Compound; Symmetry; Theory; K_0 [GPa]
AgScYZn; F-43m; PET-OMat-S (machine-learned potential); 68
Ge2In2S5; P-3m1; rVV10; 40
Y2TeH4; R-3m; r²SCAN; 78
CdO6Ta2; C2/m; PET-OMAD-S (machine-learned potential); 114
AsO6SbSr; P312; GGA-PBEsol; 108
Cs4PbSb4Sn3; P3m1; PET-MAD-S 1.6 (machine-learned potential); 20
Ca2LaO6Ta; R-3; GGA-PBEsol; 133
Al2GaInSSeTe2; Cm; HSE06+D3(BJ); 31
BiLaO6Zr; P312; MACE-MPA-0 (machine-learned potential); 115
Cu3S2Tl; P-3m1; PET-OMAD-S (machine-learned potential); 20
InSSeZr; R3m; GGA-PBEsol; 43
La5O12Sc2Y; P1; MACE-MPA-0 (machine-learned potential); 119